DFT results

At the r²SCAN+rVV10 + harmonic transition-state theory on rescaled r²SCAN geometries and vibrations level, migration of the Cl interstitial in Ta2N in P-31m (at rest Cl takes a site of N and pushes that atom out, in the slowest direction, along [001]) (remark: not checked against measurements; the lowest interstitial has a host atom off its site, which may take a high barrier to reach; the small cell strains the saddle, raising its energy; most of the impurity would be trapped at vacancies, so a measured diffusivity would be lower; reaching this path from the most stable site may cost more) shows a common logarithm of the diffusion constant in m² s⁻¹ at 100 °C of -33.6, a common logarithm of the diffusion constant in m² s⁻¹ at 400 °C of -21.6, a common logarithm of the diffusion constant in m² s⁻¹ at 800 °C of -16.0, an effective activation energy of diffusivity, −kB d(ln D)/d(1/T), at 400 °C of 2.00 eV and a base-10 logarithm of the Arrhenius prefactor for diffusion in m²/s at 400 °C of -6.6.
At the RPBE + harmonic transition-state theory on rescaled r²SCAN geometries and vibrations level, migration of the He interstitial in CuAl2 in I4/mcm (in the fastest direction, along [001]) (remark: not checked against measurements; most of the impurity would be trapped at vacancies, so a measured diffusivity would be lower) shows a common logarithm of the diffusion constant in m² s⁻¹ at 100 °C of -13.5, a common logarithm of the diffusion constant in m² s⁻¹ at 400 °C of -10.3, a common logarithm of the diffusion constant in m² s⁻¹ at 800 °C of -8.8, an effective activation energy of diffusivity, −kB d(ln D)/d(1/T), at 400 °C of 0.53 eV and a base-10 logarithm of the Arrhenius prefactor for diffusion in m²/s at 400 °C of -6.3.
According to RPBE + harmonic transition-state theory on rescaled r²SCAN geometries and vibrations, H migration by the interstitial mechanism in RuAl in Pm-3m (no tunneling) (remark: not checked against measurements) has a common logarithm of the diffusion constant in m² s⁻¹ at 100 °C of -8.7, a common logarithm of the diffusion constant in m² s⁻¹ at 400 °C of -7.8, a common logarithm of the diffusion constant in m² s⁻¹ at 800 °C of -7.3, an effective activation energy of diffusivity, −kB d(ln D)/d(1/T), at 400 °C of 0.15 eV and a base-10 logarithm of the Arrhenius prefactor for diffusion in m²/s at 400 °C of -6.6.
According to RPBE + harmonic transition-state theory on rescaled r²SCAN geometries and vibrations, migration of the H interstitial in TiSi2 in Fddd (no tunneling, with a the shortest axis and c the longest, in the slowest direction, along [100]) (remark: not checked against measurements) has a common logarithm of the diffusion constant in m² s⁻¹ at 100 °C of -11.9, a common logarithm of the diffusion constant in m² s⁻¹ at 400 °C of -9.5, a common logarithm of the diffusion constant in m² s⁻¹ at 800 °C of -8.4, an effective activation energy of diffusivity, −kB d(ln D)/d(1/T), at 400 °C of 0.40 eV and a base-10 logarithm of the Arrhenius prefactor for diffusion in m²/s at 400 °C of -6.5.
At the r²SCAN + harmonic transition-state theory level, migration of the N interstitial in RhAl in Pm-3m (remark: not checked against measurements; most of the impurity would be trapped at vacancies, so a measured diffusivity would be lower) shows a common logarithm of the diffusion constant in m² s⁻¹ at 100 °C of -9.1, a common logarithm of the diffusion constant in m² s⁻¹ at 400 °C of -8.1, a common logarithm of the diffusion constant in m² s⁻¹ at 800 °C of -7.7, an effective activation energy of diffusivity, −kB d(ln D)/d(1/T), at 400 °C of 0.16 eV and a base-10 logarithm of the Arrhenius prefactor for diffusion in m²/s at 400 °C of -7.0.
At the RPBE + harmonic transition-state theory on rescaled r²SCAN geometries and vibrations level, migration of the Cl interstitial in Ru in P6_3/mmc (in the slowest direction, nearly isotropic) (remark: not checked against measurements; the small cell strains the interstitial, raising its energy; the small cell strains the saddle, raising its energy; most of the impurity would be trapped at vacancies, so a measured diffusivity would be lower) shows a common logarithm of the diffusion constant in m² s⁻¹ at 100 °C of -17.5, a common logarithm of the diffusion constant in m² s⁻¹ at 400 °C of -12.6, a common logarithm of the diffusion constant in m² s⁻¹ at 800 °C of -10.4, an effective activation energy of diffusivity, −kB d(ln D)/d(1/T), at 400 °C of 0.81 eV and a base-10 logarithm of the Arrhenius prefactor for diffusion in m²/s at 400 °C of -6.6.
According to PBEsol + harmonic transition-state theory on rescaled r²SCAN geometries and vibrations, migration of the H interstitial in ZrB2 in P6/mmm (no tunneling, in the slowest direction, along [001]) (remark: not checked against measurements) has a common logarithm of the diffusion constant in m² s⁻¹ at 100 °C of -21.5, a common logarithm of the diffusion constant in m² s⁻¹ at 400 °C of -14.6, a common logarithm of the diffusion constant in m² s⁻¹ at 800 °C of -11.3, an effective activation energy of diffusivity, −kB d(ln D)/d(1/T), at 400 °C of 1.16 eV and a base-10 logarithm of the Arrhenius prefactor for diffusion in m²/s at 400 °C of -5.9.
At the PBEsol + harmonic transition-state theory on rescaled r²SCAN geometries and vibrations level, migration of the C interstitial in Ni2Si in Pnma (in the fastest direction, along [010]) (remark: not checked against measurements) shows a common logarithm of the diffusion constant in m² s⁻¹ at 100 °C of -17.5, a common logarithm of the diffusion constant in m² s⁻¹ at 400 °C of -12.5, a common logarithm of the diffusion constant in m² s⁻¹ at 800 °C of -10.1, an effective activation energy of diffusivity, −kB d(ln D)/d(1/T), at 400 °C of 0.84 eV and a base-10 logarithm of the Arrhenius prefactor for diffusion in m²/s at 400 °C of -6.2.
According to PBEsol + harmonic transition-state theory on rescaled r²SCAN geometries and vibrations, migration of the B interstitial in OsAl in Pm-3m (remark: not checked against measurements) has a common logarithm of the diffusion constant in m² s⁻¹ at 100 °C of -29.1, a common logarithm of the diffusion constant in m² s⁻¹ at 400 °C of -18.6, a common logarithm of the diffusion constant in m² s⁻¹ at 800 °C of -13.7, an effective activation energy of diffusivity, −kB d(ln D)/d(1/T), at 400 °C of 1.76 eV and a base-10 logarithm of the Arrhenius prefactor for diffusion in m²/s at 400 °C of -5.5.
At the PBEsol + harmonic transition-state theory on rescaled r²SCAN geometries and vibrations level, migration of the F interstitial in TaN in P-6m2 (in the slowest direction, within the (001) plane) (remark: not checked against measurements; a lower path may have been missed) shows a common logarithm of the diffusion constant in m² s⁻¹ at 100 °C of -65.2, a common logarithm of the diffusion constant in m² s⁻¹ at 400 °C of -38.8, a common logarithm of the diffusion constant in m² s⁻¹ at 800 °C of -26.6, an effective activation energy of diffusivity, −kB d(ln D)/d(1/T), at 400 °C of 4.39 eV and a base-10 logarithm of the Arrhenius prefactor for diffusion in m²/s at 400 °C of -6.0.
At the r²SCAN + harmonic transition-state theory level, H migration by the interstitial mechanism in W2C in P-31m (no tunneling, in the fastest direction, within the (001) plane) (remark: not checked against measurements; most of the impurity would be trapped at vacancies, so a measured diffusivity would be lower; reaching this path from the most stable site may cost more) shows a common logarithm of the diffusion constant in m² s⁻¹ at 100 °C of -12.2, a common logarithm of the diffusion constant in m² s⁻¹ at 400 °C of -9.8, a common logarithm of the diffusion constant in m² s⁻¹ at 800 °C of -8.8, an effective activation energy of diffusivity, −kB d(ln D)/d(1/T), at 400 °C of 0.38 eV and a base-10 logarithm of the Arrhenius prefactor for diffusion in m²/s at 400 °C of -7.0.
At the r²SCAN+rVV10 + harmonic transition-state theory on rescaled r²SCAN geometries and vibrations level, C migration by the interstitial mechanism in IrSi in Pnma (in the slowest direction, along [010]) (remark: not checked against measurements) shows a common logarithm of the diffusion constant in m² s⁻¹ at 100 °C of -27.8, a common logarithm of the diffusion constant in m² s⁻¹ at 400 °C of -18.2, a common logarithm of the diffusion constant in m² s⁻¹ at 800 °C of -13.7, an effective activation energy of diffusivity, −kB d(ln D)/d(1/T), at 400 °C of 1.60 eV and a base-10 logarithm of the Arrhenius prefactor for diffusion in m²/s at 400 °C of -6.2.
According to RPBE + harmonic transition-state theory on rescaled r²SCAN geometries and vibrations, Cl migration by the interstitial mechanism in TiAl3 in I4/mmm (in the slowest direction, along [001]) (remark: not checked against measurements; most of the impurity would be trapped at vacancies, so a measured diffusivity would be lower) has a common logarithm of the diffusion constant in m² s⁻¹ at 100 °C of -12.8, a common logarithm of the diffusion constant in m² s⁻¹ at 400 °C of -9.7, a common logarithm of the diffusion constant in m² s⁻¹ at 800 °C of -8.3, an effective activation energy of diffusivity, −kB d(ln D)/d(1/T), at 400 °C of 0.50 eV and a base-10 logarithm of the Arrhenius prefactor for diffusion in m²/s at 400 °C of -5.9.
According to r²SCAN + harmonic transition-state theory, one oxygen atom introduced into the amorphous Ti35Si22N43 structure (mean over cells, no tunneling) (remark: not checked against measurements; mostly host atoms move at a saddle, so the prefactor is poor; a site's energy may be too low, if the glass itself settled; a most stable site has a host atom moved to another place, and a lower one may have been missed; for H in metallic glasses such barriers are mostly above the measured ones; a learned potential made the glass; may be off by several orders of magnitude) has a decadic logarithm of the 25 °C diffusion constant in m²/s of -42.7, a decadic logarithm of the 100 °C diffusion constant in m²/s of -35.4 and a decadic logarithm of the 400 °C diffusion constant in m²/s of -22.5.
At the RPBE + harmonic transition-state theory on rescaled r²SCAN geometries and vibrations level, migration of the B interstitial in NiAl in Pm-3m (remark: not checked against measurements; one hop wasn't confirmed by a DFT saddle, so a barrier may be higher; a lower path may have been missed; most of the impurity would be trapped at vacancies, so a measured diffusivity would be lower) shows a common logarithm of the diffusion constant in m² s⁻¹ at 100 °C of -9.6, a common logarithm of the diffusion constant in m² s⁻¹ at 400 °C of -8.5, a common logarithm of the diffusion constant in m² s⁻¹ at 800 °C of -8.1, an effective activation energy of diffusivity, −kB d(ln D)/d(1/T), at 400 °C of 0.17 eV and a base-10 logarithm of the Arrhenius prefactor for diffusion in m²/s at 400 °C of -7.3.
At the r²SCAN + harmonic transition-state theory level, migration of the B interstitial in TiSi in Pnma (in the slowest direction, along [001]) (remark: not checked against measurements; most of the impurity would be trapped at vacancies, so a measured diffusivity would be lower) shows a common logarithm of the diffusion constant in m² s⁻¹ at 100 °C of -33.1, a common logarithm of the diffusion constant in m² s⁻¹ at 400 °C of -21.0, a common logarithm of the diffusion constant in m² s⁻¹ at 800 °C of -15.3, an effective activation energy of diffusivity, −kB d(ln D)/d(1/T), at 400 °C of 2.02 eV and a base-10 logarithm of the Arrhenius prefactor for diffusion in m²/s at 400 °C of -5.9.
According to r²SCAN + harmonic transition-state theory, migration of the Cl interstitial in NiSi in Pnma (at rest Cl takes a site of Si and pushes that atom out, in the slowest direction, along [100]) (remark: not checked against measurements; the small cell strains the interstitial, raising its energy; the small cell strains the saddle, raising its energy; one saddle of the network is mostly a move of host atoms, with an assumed prefactor; an unconverged hop may be higher; a lower path may have been missed; most of the impurity would be trapped at vacancies, so a measured diffusivity would be lower; reaching this path from the most stable site may cost more) has a common logarithm of the diffusion constant in m² s⁻¹ at 100 °C of -29.3, a common logarithm of the diffusion constant in m² s⁻¹ at 400 °C of -19.3, a common logarithm of the diffusion constant in m² s⁻¹ at 800 °C of -14.7, an effective activation energy of diffusivity, −kB d(ln D)/d(1/T), at 400 °C of 1.65 eV and a base-10 logarithm of the Arrhenius prefactor for diffusion in m²/s at 400 °C of -7.0.